DFT results

CaPtGe (space group P21/c) | DFT-r2SCAN | formation energy -0.97 eV atom⁻¹
ZrMnCu4 (space group F-43m) | DFT (LDA) | isotropic Poisson ratio (VRH) 0.326 | polycrystalline longitudinal sound velocity 5.347 km s⁻¹ | transverse sound velocity vt of the polycrystalline aggregate 2.716 km s⁻¹ | θD from the mean sound velocity 387.0 K
Cu2 O5 Sr3 (space group Immm), O-site N (N_O) (site 2 of 3), substitution level 1/25 | DFT-PBEsol | energy of substitution 4.56 eV
L12 NbRu3 (space group Pm-3m), La substituting for Nb, 1 in 8 | DFT-r2SCAN (remark: doubtful) | energy of substitution 2.21 eV
Ga2 In1 Se2 Te1 (space group P1), Se-site I (I_Se) (site 4 of 4), substitution level 1/12 | PET-OMat-S+D3(BJ) (machine-learned potential) | energy of substitution 0.35 eV
Hf2TiPt2Ni2As4 (space group Pm), Co substituting for Ni (9-fold site), 1 in 6 | r²SCAN+rVV10 | DOS within ~0.4 eV of EF 0.328 states/eV per atom
Cd1 Hg4 S1 Se4 (space group Imm2), neutral Se vacancy (V_Se) (site 2 of 4), 30 atoms per supercell | DFT-r2SCAN | average outward movement of the atoms coordinating the defect site -0.283 angstrom | greatest distance moved by any host atom 1.055 angstrom
Ir1 Ru5 Ti6(001) slab (space group Immm), slab thickness = 12.9 Å | r²SCAN+SOC | WF 4.55 eV